{"formula": "γ′-Ni3Al", "sg": "Pm-3m", "xc": "r2SCAN+DMFT at 600 K with a fixed double counting, paramagnetic", "theoretical paramagnetic-phase band gap from dynamical mean-field theory [eV]": 0.0, "experimental value": "band gap = 0 eV (Cu3Au type, a metal, no gap)"}
{"formula": "tetragonal FeCo4Al3", "sg": "P4/mmm", "xc": "r²SCAN", "volumetric mass density [g cm⁻³]": 6.79, "decomposition energy ΔEd (compound minus competing phases) [meV per atom]": 21, "E_coh [eV atom⁻¹]": 4.74, "DOS at EF [per eV per atom]": 0.23}
{"formula": "hexagonal Na2OsO4", "sg": "P-62m", "case": "(21-30)-oriented surface", "xc": "r2SCAN+rVV10", "remark": "may be polar", "surface energy γ [J/m2]": 0.67}
{"formula": "orthorhombic LiCaGe2", "sg": "Pnma", "xc": "r²SCAN", "volumetric mass density [g cm⁻³]": 3.81, "decomposition energy ΔEd (compound minus competing phases) [meV per atom]": -13, "E_coh [eV atom⁻¹]": 3.44, "DOS at EF [per eV per atom]": 0.33}